In5As2Sb3 in R3m by optB86b-vdW -> density of states N(E) averaged over approximately E_F ± 0.2 eV 0.050 states/eV per atom
B2 GaCo, +2% biaxial strain in the (111) plane by LAK -> density of states N(E) averaged over approximately E_F ± 0.2 eV 0.612 states/eV per atom, mean magnitude of the group velocity on the Fermi surface 2.328 10⁵ m/s, strain-induced change in total energy 11.06 meV atom⁻¹, avg. in-plane stress (+ = tension) 6.967 GPa
Al3Co2Sr in P6/mmm by DFT (r2SCAN) (remark: doubtful) -> density of states N(E) averaged over approximately E_F ± 0.2 eV 0.656 states/eV per atom
TaTi2Ru3 in P4/mmm by DFT (PBEsol) -> density of states N(E) averaged over approximately E_F ± 0.2 eV 0.614 states/eV per atom
In4PSb3 in R3m, -3% biaxial strain in the (0001) plane by DFT (LDA) -> density of states N(E) averaged over approximately E_F ± 0.2 eV 0.049 states/eV per atom, strain-induced change in total energy 18.91 meV atom⁻¹, avg. in-plane stress (+ = tension) -3.322 GPa
PtTiS3Te in P3m1 by DFT (r2SCAN) -> density of states N(E) averaged over approximately E_F ± 0.2 eV 0.333 states/eV per atom
GaNi4Zr in F-43m by optB88-vdW -> density of states N(E) averaged over approximately E_F ± 0.2 eV 0.841 states/eV per atom
TiNb3CN2 in Immm by hybrid DFT (HSE06) -> density of states N(E) averaged over approximately E_F ± 0.2 eV 0.379 states/eV per atom